Simulation summary

formula, case, theory, remark, result
"MoCl5 on hydroxyl-covered monoclinic HfO2 (-111) with μ1-OH, bridging OH and H2O densities of 2.3, 2.3 and 2.3 nm⁻², respectively", "coverage 0.76 per nm², intact", r2SCAN+rVV10, "partly dissociated, with a bond stretched by over 18%; a bond of the surface opens", E_def(surface) 4.69 eV; adsorbate distortion energy 1.99 eV; adsorbate-surface interaction energy relative to the deformed fragments -9.86 eV; nonlocal correlation contribution to the adsorption energy (dispersion) -0.60 eV; ZPE change on adsorption 0.03 eV; largest harmonic wavenumber of the adsorbed species 388 1/cm
CF3COOH(ads) on bare α-phase Al2O3(0001), "coverage 0.73 per nm², intact", r2SCAN+rVV10, "at best metastable, as a reacted form is lower in r2SCAN+rVV10; a bond of the surface opens", E_def(surface) 2.02 eV; adsorbate distortion energy 2.68 eV; adsorbate-surface interaction energy relative to the deformed fragments -6.16 eV; nonlocal correlation contribution to the adsorption energy (dispersion) -0.38 eV
NH3 on clean Si(100)-p(2×2) with buckled dimers, "coverage 0.85 per nm², intact", r2SCAN+rVV10, -, E_def(surface) 0.20 eV; adsorbate distortion energy 0.01 eV; adsorbate-surface interaction energy relative to the deformed fragments -1.85 eV; nonlocal correlation contribution to the adsorption energy (dispersion) -0.12 eV; ZPE change on adsorption 0.13 eV; largest harmonic wavenumber of the adsorbed species 3493 1/cm
imidazole adsorbed on amorphous SiO2 with 2.1 OSiMe3 and 2.1 OH per nm², "coverage 0.69 per nm², intact", r2SCAN+rVV10, "distant slab atoms move, so it may depend on the cell's size; one small patch, and a learned potential made the glass; the surface is metastable, as it has a lower form", E_def(surface) 0.32 eV; adsorbate distortion energy 0.02 eV; adsorbate-surface interaction energy relative to the deformed fragments -1.20 eV; nonlocal correlation contribution to the adsorption energy (dispersion) -0.31 eV
"HfBr4 adsorbed on Si0.5Ge0.5(100)-(2×1), with one H on each dimer atom", "coverage 0.82 per nm², intact", r2SCAN+rVV10, one random arrangement of the alloy, E_def(surface) 0.04 eV; adsorbate distortion energy 0.14 eV; adsorbate-surface interaction energy relative to the deformed fragments -0.71 eV; nonlocal correlation contribution to the adsorption energy (dispersion) -0.39 eV; ZPE change on adsorption 0.01 eV; largest harmonic wavenumber of the adsorbed species 265 1/cm
XeF2 on the 2×1 reconstructed Ge(100) surface terminated by one Cl per dimer atom, "coverage 0.78 per nm², intact", r2SCAN+rVV10, "at best metastable, as a reacted form is lower in r2SCAN+rVV10", E_def(surface) 0.12 eV; adsorbate distortion energy 0.03 eV; adsorbate-surface interaction energy relative to the deformed fragments -0.64 eV; nonlocal correlation contribution to the adsorption energy (dispersion) -0.24 eV; ZPE change on adsorption 0.02 eV; largest harmonic wavenumber of the adsorbed species 547 1/cm
oxygen adatom on the clean TaC (100) surface, coverage 0.78 per nm², r2SCAN+rVV10, a bond of the surface opens, E_def(surface) 1.98 eV; adsorbate-surface interaction energy relative to the deformed fragments -8.20 eV; nonlocal correlation contribution to the adsorption energy (dispersion) -0.01 eV; ZPE change on adsorption 0.08 eV; largest harmonic wavenumber of the adsorbed species 908 1/cm
CH3 on hydroxylated monoclinic ZrO2(-111) with 4.5 bridging OH per nm², "coverage 0.75 per nm², intact", r2SCAN+rVV10, -, E_def(surface) 0.03 eV; adsorbate distortion energy 0.01 eV; adsorbate-surface interaction energy relative to the deformed fragments -0.46 eV; nonlocal correlation contribution to the adsorption energy (dispersion) -0.15 eV; ZPE change on adsorption 0.07 eV; largest harmonic wavenumber of the adsorbed species 3271 1/cm
SiHCl3 adsorbed on a free monolayer of MoS2, "coverage 0.72 per nm², intact", r2SCAN+rVV10, -, E_def(surface) 0.00 eV; adsorbate distortion energy 0.00 eV; adsorbate-surface interaction energy relative to the deformed fragments -0.36 eV; nonlocal correlation contribution to the adsorption energy (dispersion) -0.29 eV; ZPE change on adsorption 0.01 eV; largest harmonic wavenumber of the adsorbed species 2299 1/cm
disilazane adsorbed on bare Cu(111), "coverage 1.14 per nm², intact", r2SCAN+rVV10, -, E_def(surface) 0.13 eV; adsorbate distortion energy 2.14 eV; adsorbate-surface interaction energy relative to the deformed fragments -3.51 eV; nonlocal correlation contribution to the adsorption energy (dispersion) -0.57 eV
"Si(nPr)(OMe)3 adsorbed on Ru(0001), with a quarter layer of O in hcp hollows (2×2)", "coverage 0.57 per nm², intact", r2SCAN+rVV10, -, E_def(surface) 0.15 eV; adsorbate distortion energy 0.27 eV; adsorbate-surface interaction energy relative to the deformed fragments -2.09 eV; nonlocal correlation contribution to the adsorption energy (dispersion) -0.94 eV
"TiN(111) with 1 ML O on the next N sites, H on 1/3 of the O, and adsorbed HfF4", "coverage 1.08 per nm², intact", r2SCAN+rVV10, an idealized termination, E_def(surface) 0.40 eV; adsorbate distortion energy 0.78 eV; adsorbate-surface interaction energy relative to the deformed fragments -3.06 eV; nonlocal correlation contribution to the adsorption energy (dispersion) -0.34 eV; ZPE change on adsorption 0.03 eV; largest harmonic wavenumber of the adsorbed species 664 1/cm
SiMe3F adsorbed on bare Ir(111), "coverage 0.98 per nm², intact", r2SCAN+rVV10, -, E_def(surface) 0.00 eV; adsorbate distortion energy 0.02 eV; adsorbate-surface interaction energy relative to the deformed fragments -0.59 eV; nonlocal correlation contribution to the adsorption energy (dispersion) -0.41 eV
HBr adsorbate on a bare β-Ga2O3(010) slab, "coverage 0.73 per nm², intact", r2SCAN+rVV10, "the surface is metastable, as it has a lower form; at best metastable, as a reacted form is lower in r2SCAN+rVV10", E_def(surface) 0.11 eV; adsorbate distortion energy 0.00 eV; adsorbate-surface interaction energy relative to the deformed fragments -0.85 eV; nonlocal correlation contribution to the adsorption energy (dispersion) -0.17 eV; ZPE change on adsorption 0.05 eV; largest harmonic wavenumber of the adsorbed species 2541 1/cm
pyridine adsorbed on amorphous Si3N4 with 4.3 NH2 and 4.3 NH per nm², "coverage 0.86 per nm², intact", r2SCAN+rVV10, "one small patch, and a learned potential made the glass; the surface is metastable, as it has a lower form", E_def(surface) 0.48 eV; adsorbate distortion energy 0.02 eV; adsorbate-surface interaction energy relative to the deformed fragments -1.23 eV; nonlocal correlation contribution to the adsorption energy (dispersion) -0.37 eV
pyridine adsorbed on a free sheet of graphene, "coverage 0.77 per nm², intact", r2SCAN+rVV10, -, E_def(surface) 0.00 eV; adsorbate distortion energy 0.00 eV; adsorbate-surface interaction energy relative to the deformed fragments -0.44 eV; nonlocal correlation contribution to the adsorption energy (dispersion) -0.28 eV
SiMe2(NMe2)2 adsorbed on bare anatase TiO2(101), "coverage 0.86 per nm², intact", r2SCAN+rVV10, -, E_def(surface) 0.53 eV; adsorbate distortion energy 0.80 eV; adsorbate-surface interaction energy relative to the deformed fragments -2.89 eV; nonlocal correlation contribution to the adsorption energy (dispersion) -0.74 eV
"AsH3/Mo(110), clean surface", "coverage 0.89 per nm², intact", r2SCAN+rVV10, "at best metastable, as a reacted form is lower in r2SCAN+rVV10", E_def(surface) 0.05 eV; adsorbate distortion energy 0.04 eV; adsorbate-surface interaction energy relative to the deformed fragments -1.27 eV; nonlocal correlation contribution to the adsorption energy (dispersion) -0.24 eV; ZPE change on adsorption 0.05 eV; largest harmonic wavenumber of the adsorbed species 2175 1/cm
tBuCOOH adsorbed on bare monoclinic WO3(001), "coverage 0.92 per nm², intact", r2SCAN+rVV10, -, E_def(surface) 0.38 eV; adsorbate distortion energy 0.16 eV; adsorbate-surface interaction energy relative to the deformed fragments -2.11 eV; nonlocal correlation contribution to the adsorption energy (dispersion) -0.47 eV
"BH3/Rh(111), clean surface", "coverage 1.01 per nm², intact", r2SCAN+rVV10, -, E_def(surface) 0.17 eV; adsorbate distortion energy 1.29 eV; adsorbate-surface interaction energy relative to the deformed fragments -4.44 eV; nonlocal correlation contribution to the adsorption energy (dispersion) -0.22 eV; ZPE change on adsorption 0.00 eV; largest harmonic wavenumber of the adsorbed species 1836 1/cm